r²SCAN+rVV10 gives rhombohedral Sn3Y8GeTe4 (space group R-3m) an Y 4d partial density of states at the Fermi level per eV per Y atom of 0.16, a Sn 5s partial density of states at the Fermi level per eV per Sn atom of 0.00, a Sn 5p partial density of states at the Fermi level per eV per Sn atom of 0.18, a Ge 4s partial density of states at the Fermi level per eV per Ge atom of 0.00, a Ge 4p partial density of states at the Fermi level per eV per Ge atom of 0.11 and a Te 5s partial density of states at the Fermi level per eV per Te atom of 0.001.
r²SCAN gives rhombohedral Sn3CoCu2S8 (space group R-3m) a Cu 3d partial density of states at the Fermi level per eV per Cu atom of 0.11, a Co 3d partial density of states at the Fermi level per eV per Co atom of 1.22, a Sn 5s partial density of states at the Fermi level per eV per Sn atom of 0.028, a Sn 5p partial density of states at the Fermi level per eV per Sn atom of 0.017 and a S 3p partial density of states at the Fermi level per eV per S atom of 0.20.